Calculated properties

BeMgCd2Te4 in P-42m
functional: r2SCAN meta-GGA
ΔH_f: -0.63 eV/atom

tetragonal AgPtW in P4/nmm, tetragonal
functional: GGA-PBEsol
ΔH_f: -0.14 eV/atom

monoclinic Nb2PdS6 in C2/m, monoclinic
functional: optB88-vdW
ΔH_f: -1.02 eV/atom

orthorhombic BaCu2HfTe4 in I222, orthorhombic
functional: BLYP
remark: doubtful: it includes the strain energy of another functional's geometry
ΔH_f: -0.74 eV/atom

Rb2SnCd2Te4 in C2/m
functional: GGA-PBEsol
ΔH_f: -0.61 eV/atom

monoclinic S2Se2Te2Zr3 in Cm, monoclinic
functional: r2SCAN+rVV10
ΔH_f: -1.49 eV/atom

tetragonal GeRh2Zn in P4/mmm, tetragonal
functional: SCAN
ΔH_f: -0.50 eV/atom

monoclinic AgAlAu2 in Cm, monoclinic
functional: vdW-DF3-opt1
remark: doubtful: it includes the strain energy of another functional's geometry
ΔH_f: -0.23 eV/atom

Sr6InGa2Si3 in C2
functional: MACE-MPA-0 (machine-learned potential)
ΔH_f: -0.44 eV/atom

tetragonal BCu2Se4Tl in I-4, tetragonal
functional: r2SCAN meta-GGA
ΔH_f: -0.21 eV/atom

orthorhombic ordered Cs0.5Rb1.5NiO2 in Amm2, orthorhombic
functional: r2SCAN meta-GGA
ΔH_f: -1.30 eV/atom

tetragonal ordered K0.5Rb1.5PtH2 in P-4m2, tetragonal
functional: WC
ΔH_f: -0.36 eV/atom

tetragonal Fe3GeZr8 in P422, tetragonal
functional: DFT-LDA
remark: doubtful: it includes the strain energy of another functional's geometry
ΔH_f: -0.25 eV/atom

monoclinic ordered In0.6Ga0.4As0.8P0.2 in Cm, monoclinic
functional: optB86b-vdW
remark: doubtful: it includes the strain energy of another functional's geometry
ΔH_f: -0.22 eV/atom

orthorhombic C3V2W in Amm2, orthorhombic
functional: RPA@PBEsol
remark: doubtful: it includes the strain energy of another functional's geometry
ΔH_f: -0.11 eV/atom

YAuF6 in R-3
functional: GGA-PBEsol
ΔH_f: -2.37 eV/atom

tetragonal Hf5Hg in P4/mmm, tetragonal
functional: MACE-MPA-0 (machine-learned potential)
ΔH_f: -0.03 eV/atom

tetragonal Ag2Pt in I4/mmm, tetragonal
functional: rMS-RPBEl
remark: doubtful: it includes the strain energy of another functional's geometry
ΔH_f: 0.03 eV/atom

rhombohedral ordered In0.25Ga0.75P0.5Sb0.5 in R3m, rhombohedral
functional: optB86b-vdW
remark: doubtful: it includes the strain energy of another functional's geometry
ΔH_f: -0.12 eV/atom

monoclinic As4Li6LuY in C2/m, monoclinic
functional: PET-MAD-S 1.6+D3(BJ) (machine-learned potential)
ΔH_f: -1.19 eV/atom

NbV3Se10 in P1
functional: PET-OMat-S (machine-learned potential)
ΔH_f: -0.45 eV/atom

rhombohedral Ga2Mg in R-3m, rhombohedral
functional: GGA-PBEsol
ΔH_f: 0.02 eV/atom
experiment: Ga2Mg (phase not stated): formation enthalpy = -34.2 kJ/mol (referred to solid Mg and solid Ga)

orthorhombic BaSeSnTe in Pmm2, orthorhombic
functional: GGA-PBEsol
ΔH_f: -1.05 eV/atom

tetragonal IrTi2 in I4/mmm, tetragonal
functional: HSE06 hybrid DFT
ΔH_f: -0.85 eV/atom